Calculated properties

Crystal	Space group	Method	Result
ZnMoN2	P63/mmc	LAK	computed Eg 0.60 eV
FeCoPt2	Pmmm	DFT-PBEsol	lattice parameter a 2.674 Å; b lattice parameter 3.685 Å; cell parameter along the c axis 5.356 Å; crystallographic density Dx 15.89 g/cm^3; average nearest-neighbor distance ⟨dNN⟩ 2.638 Å
ordered Hf0.75Zr0.25Fe2	R3m	HSE12	magnetic moment per atom 1.33 Bohr magnetons per atom
BaCo2Sn2	I4/mmm	DFT-PBEsol	crystallographic density Dx 7.433 g/cm^3; average nearest-neighbor distance ⟨dNN⟩ 2.705 Å; lattice parameter a 4.429 Å; cell parameter along the c axis 11.22 Å; ⟨d⟩ from the Sn site to its 4 NNs 2.496 Å